| Compound | Space group | System | Functional | E(ε) − E(0) [meV per atom] | avg. in-plane stress (+ = tension) [GPa] |
|---|---|---|---|---|---|
| Li2MnO2F | #9 | +2% biaxial strain in the (001) plane, other dimensions held | CHGNet 0.3.0 (machine-learned potential) | 3.543 | 2.918 |